## Ga dangling bond back-bonded to three N atoms near the SiO<sub>2</sub>/GaN(1-100) interface, 0.7 Å into the GaN from interface 2, total charge 0, reaction: Ga• + HF → Ga-F + H
r2SCAN+rVV10 results
remark: one path at one site in one model; an end point may not be fully relaxed; more than one step, with one saddle converged; not checked against measurements
relative energy of the transition state (zero: separated neutral dangling bond and HF gas molecule): 1.10 eV